Simulation summary

Calculations on Br on O's site in tetragonal BaTiO3 [P4mm] (on the 1b site with 2 Ti neighbours at a mean 2.05 Å, in the growth that favours it most, with chemical potentials relative to the elements of -2.98 eV for Br and -4.87 eV for O) with r2SCAN with HSE06 band edges + a hydrogenic model with r2SCAN's band mass (remark: the perfect host is probably unstable at 0 K; not checked against measurements) yield a defect formation energy at the valence band maximum (q = 0) of 3.68 eV.
Calculations on Ptᵢ in Zn₄SeS₃ [P-43m] (an ordered alloy, in the growth that favours it most, with chemical potentials relative to the elements of -0.2 eV for Pt) with r2SCAN with HSE06 band edges (remark: a lower state may be missing; not checked against measurements) yield a defect formation energy at the valence band maximum (q = +2) of 1.26 eV, a defect formation energy at the valence band maximum (q = +1) of 1.71 eV, a defect formation energy at the valence band maximum (q = 0) of 2.49 eV, a defect formation energy at the valence band maximum (q = -1) of 6.01 eV, a defect formation energy at the valence band maximum (q = -2) of 9.27 eV and a defect formation energy E^f for a mid-gap Fermi level of 2.49 eV.
Calculations on Li_In in InAl₃As₄ [P-43m] (an ordered alloy, in the growth that favours it most, with chemical potentials relative to the elements of -1.14 eV for Li and -0.76 eV for In) with r2SCAN with HSE06 band edges (remark: not converged with the cell's size; not checked against measurements) yield a defect formation energy at the valence band maximum (q = -1) of 2.61 eV.
With r2SCAN with HSE06 band edges + a polaron self-interaction correction, we obtain for Sr_Hf in hafnium zirconate (HfZrO₄) [P-1] (an ordered alloy, in the growth that favours it most, with chemical potentials relative to the elements of -5.72 eV for Sr and -9.21 eV for Hf) (remark: not checked against measurements) a defect formation energy at the valence band maximum (q = -1) of 5.45 eV.
Calculations on Pd on Mo's site in 3R-MoS2 [R3m] (with the pure elements as reservoirs) with HSE06 hybrid DFT (remark: a hybrid suits this metal reservoir poorly; not checked against measurements) yield a defect formation energy at the valence band maximum (q = 0) of 5.22 eV.
With r2SCAN with HSE06 band edges + a polaron self-interaction correction, we obtain for Au on Sc's site in cubic Sc2O3 [Ia-3] (on the 24d site with 6 O neighbours at a mean 2.12 Å, in the growth that favours it most, with chemical potentials relative to the elements of 0 eV for Au and -8.01 eV for Sc) (remark: not checked against measurements) a defect formation energy at the valence band maximum (q = +1) of 0.67 eV.
Calculations on Si_N in hexagonal indium mononitride (with chemical potentials relative to the elements of -2.71 eV for Si and -0.2 eV for N) with r2SCAN with HSE06 band edges + a hydrogenic model with r2SCAN's band mass (remark: an unsure finite-size correction; not checked against measurements) yield a defect formation energy at the valence band maximum (q = +1) of 3.55 eV and a defect formation energy at the valence band maximum (q = 0) of 4.23 eV.
Calculations on Bi_Zn in IGZO (ZnInGaO₄) [R3m] (with the pure elements as reservoirs) with HSE06 hybrid DFT (remark: not checked against measurements) yield a defect formation energy at the valence band maximum (q = +1) of -0.07 eV.
Calculations on Siᵢ in BiSbTe₃ [P2/m] (an ordered alloy, in the growth that favours it most, with chemical potentials relative to the elements of -0.1 eV for Si) with r2SCAN+rVV10 with HSE06 band edges + a hydrogenic model with r2SCAN's band mass (remark: an unsure finite-size correction; a lower state may be missing; not checked against measurements) yield a defect formation energy at the valence band maximum (q = 0) of 2.41 eV.
With r2SCAN+rVV10 with HSE06 band edges, we obtain for Arᵢ in rhombohedral diantimony tritelluride [R-3m] (in the growth that favours it most, with chemical potentials relative to the elements of 0 eV for Ar) (remark: an unsure finite-size correction; a lower state may be missing; not converged with the cell's size; not checked against measurements) a defect formation energy at the valence band maximum (q = +2) of 2.84 eV, a defect formation energy at the valence band maximum (q = 0) of 2.05 eV and a defect formation energy E^f for a mid-gap Fermi level of 2.05 eV.
Calculations on Br_P in cubic gallium monophosphide (in the growth that favours it most, with chemical potentials relative to the elements of -1.31 eV for Br and -1.05 eV for P) with r2SCAN with HSE06 band edges (remark: not checked against measurements) yield a defect formation energy at the valence band maximum (q = +2) of -0.17 eV, a defect formation energy at the valence band maximum (q = +1) of 1.38 eV, a defect formation energy at the valence band maximum (q = 0) of 3.28 eV, a defect formation energy at the valence band maximum (q = -1) of 5.58 eV, a defect formation energy at the valence band maximum (q = -2) of 7.85 eV and a defect formation energy at the valence band maximum (q = -3) of 10.89 eV.
With r2SCAN+rVV10 with HSE06 band edges, we obtain for Crᵢ in Al₂SbAs [P-4m2] (an ordered alloy, in the growth that favours it most, with chemical potentials relative to the elements of -0.13 eV for Cr) (remark: a lower state may be missing; not checked against measurements) a defect formation energy at the valence band maximum (q = +2) of 0.53 eV, a defect formation energy at the valence band maximum (q = +1) of 0.88 eV and a defect formation energy E^f for a mid-gap Fermi level of 1.54 eV.